DFT results

compound; case; functional; remark; result
pristine rhodium (111) substrate; "surface Rh atom (bonded to 9 Rh, and to N of the adsorbate; 0.1 Å above the adsorbate-free surface's top heavy atom; one of 3 alike) beside the adsorbed product of the step N2H4 → NHNH2* + H* (N2H4 dissociates at a bond to H), at a coverage of 1.01/nm²"; r2SCAN on r2SCAN+rVV10 geometries; the product may have lower forms; "Bader atomic charge q(Rh) in the electronic ground state 0.11 e; Bader atomic charge q(Rh) in the core-hole final state, hole charge counted -0.01 e"
single Rh adatom on free-standing monolayer h-BN containing a B monovacancy with its 3 edge atoms substituted by O; in its adsorbed configuration; r2SCAN+rVV10; -; "Rh Bader charge 0.20 e; Rh magnetic moment (Hirshfeld) 0.99 μB; net magnetic moment (spin) 1 μB; d_min(Rh–O) 2.11 Å; d_min(Rh–B) 2.25 Å"